Task: estimate the ωB97M-V/SMD//B3LYP-D4 result for the second transition state in the aqueous cleavage of the Al-As bond of AlCl2(H2O)-AsH2 (a cluster model of AlAs) by acid hydrolysis with H3O⁺ (3 further explicit waters, etchant at 1 mol/L, hydrolysis; at this point: Al-As breaks).
Answer: Wiberg index of the scissile Al–As bond to the leaving group 0.18, IAO net charge q(Al) of the central atom 1.19 e and leaving-arsenic IAO charge 0.17 e